Computed values

Calculations on Ba on Hf's site in monoclinic HfO2 (space group P21/c) (charge -1, spin 1/2, about C1 symmetry, nucleus: O with 3 Hf at 2.05 to 2.12 Å, 2.66 Å from the atom with the most spin) with HSE06 (remark: this charge is never the stable one) yield a ¹⁷O principal hyperfine coupling constant (smallest in magnitude) of -2.03 MHz, an intermediate-magnitude principal value of the ¹⁷O hyperfine tensor of -2.16 MHz, a ¹⁷O A-tensor eigenvalue of largest magnitude of -14.5 MHz and a core correction A1c to the ¹⁷O Fermi-contact hyperfine coupling of 3.26 MHz.